Computed values

PBEsol predicts that Ge3Si4 (space group C2/m) (same cell size and shape as Pt3Si4) has a mean distance to the nearest neighbour of 2.444 Å and a mean distance from the Ge site to its 8 nearest neighbours of 2.535 Å.